Computed values

Q: What does HSE06+rVV10 on r2SCAN+rVV10 geometries give for one Ti atom on free-standing monolayer 1H-MoSe2 with a vacancy of one Mo and all its six Se neighbours (remark: the same calculation in r2SCAN+rVV10 missed its lab check; may not be converged; the empty opening is metastable)?
A: The relative energy of the permeation transition state (reference: isolated atom) is -5.85 eV and the energy relative to an adatom on the pristine sheet at the transition state for passing through is -3.99 eV.

Q: What does HSE06+rVV10 on r2SCAN+rVV10 geometries give for one Pd atom on unsupported monolayer h-BN with a hole formed by removing one N and its three neighbours, its 6 rim atoms replaced with O (remark: the same calculation in r2SCAN+rVV10 missed its lab check)?
A: The relative energy of the permeation transition state (reference: isolated atom) is -0.32 eV and the energy relative to an adatom on the pristine sheet at the transition state for passing through is 0.67 eV.

Task: estimate the rev-vdW-DF2 on r2SCAN+rVV10 geometries result for W/1H-MoS2 free-standing monolayer with two adjacent top-face S monovacancies (one W atom) (remark: the same calculation in r2SCAN+rVV10 missed its lab check).
Answer: relative energy of the permeation transition state (reference: isolated atom) -3.26 eV and energy relative to an adatom on the pristine sheet at the transition state for passing through -1.12 eV

Task: estimate the RPBE on r2SCAN+rVV10 geometries result for one Ti atom on free-standing monolayer 1T-ZrS2 with one S vacancy in the upper face (remark: the same calculation in r2SCAN+rVV10 missed its lab check; may not be converged).
Answer: relative energy of the permeation transition state (reference: isolated atom) -2.95 eV and energy relative to an adatom on the pristine sheet at the transition state for passing through 1.64 eV

Task: estimate the HSE06+rVV10 on r2SCAN+rVV10 geometries result for one In atom on a free-standing 1H-MoTe2 monolayer with a top-bottom Te vacancy pair at the closest possible separation (remark: the same calculation in r2SCAN+rVV10 missed its lab check; the top is a crossing of two electronic states).
Answer: relative energy of the permeation transition state (reference: isolated atom) -2.28 eV and energy relative to an adatom on the pristine sheet at the transition state for passing through -0.83 eV

Q: What does r2SCAN+rVV10 give for a free-standing 1H-WS2 monolayer with one top-face S monovacancy and a single Se atom on the sheet (remark: r2SCAN+rVV10 missed the one such barrier measured; bonds of the sheet break open; the guest pulls one of the sheet's atoms from its place)?
A: The transition-state energy ETS for penetration (isolated-atom reference) is 3.03 eV.

Q: What does RPBE on r2SCAN+rVV10 geometries give for one Ti atom on free-standing monolayer 1T-PtSe2 with one Pt vacancy (remark: the same calculation in r2SCAN+rVV10 missed its lab check; may not be converged; the atom pulls one of the sheet's from its place)?
A: The relative energy of the permeation transition state (reference: isolated atom) is -4.77 eV.

Task: estimate the RPBE on r2SCAN+rVV10 geometries result for one hafnium atom on an unsupported 1T-SnS2 monolayer with two sulfur vacancies, one on each side, at the closest possible distance (remark: the same calculation in r2SCAN+rVV10 missed its lab check).
Answer: relative energy of the permeation transition state (reference: isolated atom) -5.43 eV and energy relative to an adatom on the pristine sheet at the transition state for passing through 0.56 eV